First-principles data

Crystal & Space group & Method & Electronic dielectric permittivity ε$_{el}$ (r2SCAN meta-GGA) & experimental value \\
\hline
AlMgBO$_4$ & Imma, orthorhombic & r2SCAN & 3.16 & - \\
molybdenite (molybdenum(IV) sulfide) & P6$_3$/mmc, hexagonal & r2SCAN & 11.73 & electronic permittivity = 6.25 (2H, single crystal, along c, 298 K, infrared reflectance) \\
ordered In$_{0.25}$Ga$_{0.75}$N & P-43m, cubic & r2SCAN & 6.15 & - \\
Zn4In2As3I5 & Cmm2 & r2SCAN & 6.42 & - \\
calcium dioxide & Pa-3, cubic & r2SCAN & 3.03 & - \\
Be7SiN6 & R-3m & r2SCAN & 4.38 & - \\
Mg5CdS6 & C2/m & r2SCAN & 5.28 & - \\
Be4TeSe3 & P-43m & r2SCAN & 5.94 & - \\
LiSbO$_2$ & P2$_1$/c, monoclinic & r2SCAN & 4.08 & - \\
zincblende beryllia & - & r2SCAN & 2.95 & BeO (P63mc): electronic permittivity = 2.9 (square of refractive index) \\
Be$_2$PN$_3$ & Cmc2$_1$, orthorhombic & r2SCAN & 4.35 & - \\
Ti$_2$TeO$_6$ & C2, monoclinic & r2SCAN & 6.19 & - \\
Ga$_2$GeSbAs & Imm2, orthorhombic & r2SCAN & 15.02 & - \\
MgZnO2 & P-4m2 & r2SCAN & 3.44 & - \\
mercury(II) metavanadate & Cmce, orthorhombic & r2SCAN & 4.77 & - \\
La3GaO6 & Cmc21 & r2SCAN & 4.02 & - \\
InPt$_2$Fe$_6$LaSb$_{24}$ & R-3, rhombohedral & r2SCAN & 30.29 & - \\
lithium magnesium selenide (Li$_2$MgSe$_2$) & R3m, rhombohedral & r2SCAN & 4.57 & - \\
Cd5P2I4 & Cm & r2SCAN & 5.62 & - \\
beryllium silicon nitride & P-42c, tetragonal & r2SCAN & 4.28 & - \\
SrZrB$_2$O$_6$ & R-3, rhombohedral & r2SCAN & 3.21 & - \\
tetraarsenic trisulfide & R3, rhombohedral & r2SCAN & 4.84 & - \\
thallium lanthanum sulfide (Tl$_3$LaS$_3$) & P2$_1$/m, monoclinic & r2SCAN & 6.90 & - \\
LiSrVO4 & I-4 & r2SCAN & 3.25 & - \\
ZnSiF6 & R-3 & r2SCAN & 2.09 & - \\
palladium(IV) oxide & Fd-3m, cubic & r2SCAN & 7.92 & - \\
BiRb$_2$SbF$_8$ & P2$_1$, monoclinic & r2SCAN & 2.56 & - \\
BaSeO3 & Cc & r2SCAN & 3.48 & - \\
Cs2SmReN4 & Pmn21 & r2SCAN & 5.06 & - \\
Mg2ScNbO6 & R3 & r2SCAN & 4.20 & - \\
gallium(II) oxide & Aea2, orthorhombic & r2SCAN & 4.18 & - \\
OsSiTe & P2$_1$/c, monoclinic & r2SCAN & 17.31 & - \\